First-principles data

Formula	Case	Method	Remark	Result
molecular O2 at an interstitial site in a-InGaZnO4 with a reduced density of 5.53 g/cm³	at a void-edge site hosting molecular O2 (S = 1) at q = 0, neither O coordinated to a metal	r2SCAN	a learned potential made the glass; not checked against measurements, and a related check on crystals missed; one site in one model; includes a lasting rearrangement of the glass	effective electron correlation energy (U) -0.30 eV
interstitial C near the interface of SiO2 on the polar faces of 4H-SiC	0.6 Å into the amorphous SiO2 from interface 2, the C face, (000-1), of 4H-SiC against SiO2, bonded to 1 C + 2 O at charge +2, bonded to 1 C + 1 H + 1 O + 1 Si at charge -2	HISS	one site in one model; includes a wider rearrangement of the stack; the same calculation in HSE06 missed its lab check	defect effective U parameter centered on charge state +1 -1.28 eV; defect effective U parameter centered on charge state 0 3.94 eV